Simulation summary

According to r2SCAN + spin-orbit coupling + Boltzmann transport with a constant mean free path, Be2Zr (P6/mmm) (r2SCAN structure) (remark: not checked against measurements; the lattice has imaginary phonons at 295 K in one or more functionals) has a Δρ⊥/ρ0 (orbital, averaged over three axes, Bλ = 100 T·nm) of 0.27 %, a Δρ⊥/ρ0 (orbital, averaged over three axes, Bλ = 1000 T·nm) of 12 %, a longitudinal orbital MR (three-axis average, field × mean free path = 100 T nm) of 0.099 % and a longitudinal orbital MR (three-axis average, field × mean free path = 1000 T nm) of 4.2 %. According to RPBE//rev-vdW-DF2, CH3C(C)CHC(CH3)CH2O(a) → CH3C(C)CHC(CH3)CHO(a) + H(a) on the Ru(10-11) facet has an activation barrier relative to the adsorbed reactant of 0.57 eV.